We ran DD-RSH-CAM with spin-orbit coupling on Rb3Ca2VMo2O12 [C2] and found that its calculated energy by which the lowest direct gap exceeds the band gap with the DD-RSH-CAM functional is 0.00 eV.

We ran DD-RSH-CAM with spin-orbit coupling on Al2CuSi2As5 [No. 1] and found that its calculated energy by which the lowest direct gap exceeds the band gap with the DD-RSH-CAM functional is 0.45 eV.

We ran DD-RSH-CAM with spin-orbit coupling on beta-lead tellurite and found that its calculated energy by which the lowest direct gap exceeds the band gap with the DD-RSH-CAM functional is 0.18 eV.

When AlMg2CuS4 [No. 31] is calculated with DD-RSH-CAM with spin-orbit coupling, the calculated energy by which the lowest direct gap exceeds the band gap with the DD-RSH-CAM functional is 0.01 eV.

We ran DD-RSH-CAM with spin-orbit coupling on In4SeS3 [No. 6] and found that its calculated energy by which the lowest direct gap exceeds the band gap with the DD-RSH-CAM functional is 0.59 eV.

We ran DD-RSH-CAM on orthorhombic MgSiN2 [Pna21] and found that its calculated energy by which the lowest direct gap exceeds the band gap with the DD-RSH-CAM functional is 0.47 eV.

We ran DD-RSH-CAM with spin-orbit coupling on LiCaCuGeS4 [Pc] and found that its calculated energy by which the lowest direct gap exceeds the band gap with the DD-RSH-CAM functional is 0.04 eV.

We ran DD-RSH-CAM with spin-orbit coupling on Be2CuBS4 [No. 121] and found that its calculated energy by which the lowest direct gap exceeds the band gap with the DD-RSH-CAM functional is 0.00 eV.

When GaVO4 [Cmcm] is calculated with DD-RSH-CAM with spin-orbit coupling, the calculated energy by which the lowest direct gap exceeds the band gap with the DD-RSH-CAM functional is 0.12 eV.

We ran DD-RSH-CAM with spin-orbit coupling on GaCsTe2 [No. 140] and found that its calculated energy by which the lowest direct gap exceeds the band gap with the DD-RSH-CAM functional is 0.77 eV.

When AlGaMgO4 [No. 74] is calculated with DD-RSH-CAM with spin-orbit coupling, the calculated energy by which the lowest direct gap exceeds the band gap with the DD-RSH-CAM functional is 0.00 eV.

When tetragonal zircon bismuth vanadate [No. 141] is calculated with DD-RSH-CAM with spin-orbit coupling, the calculated energy by which the lowest direct gap exceeds the band gap with the DD-RSH-CAM functional is 0.00 eV.

We ran DD-RSH-CAM with spin-orbit coupling on GeSiAs2 [No. 8] and found that its calculated energy by which the lowest direct gap exceeds the band gap with the DD-RSH-CAM functional is 0.26 eV.

When Mg5SrP4 [No. 164] is calculated with DD-RSH-CAM with spin-orbit coupling, the calculated energy by which the lowest direct gap exceeds the band gap with the DD-RSH-CAM functional is 0.72 eV.

When SbBO4 [I41/amd] is calculated with DD-RSH-CAM with spin-orbit coupling, the calculated energy by which the lowest direct gap exceeds the band gap with the DD-RSH-CAM functional is 0.03 eV.

We ran DD-RSH-CAM with spin-orbit coupling on CuBO2 [No. 119] and found that its calculated energy by which the lowest direct gap exceeds the band gap with the DD-RSH-CAM functional is 0.42 eV.